amorphous InGaZnO4, O atom (bonded to 1 In and 3 Ga; 2.81 Å from the defect) at an O vacancy (charge 0; the missing O was bonded to 1 In, 1 Ga and 1 Zn; nearest metals Ga at 1.8 Å, In at 2.1 Å, Zn at 2.4 Å, Ga at 2.8 Å and Ga at 3.2 Å) / r2SCAN (remark: such values missed their lab check; a learned potential made the glass; it may ionize in a larger cell) / ¹⁷O quadrupole coupling constant (C_Q) 2.84 MHz / quadrupolar asymmetry parameter ηQ 0.29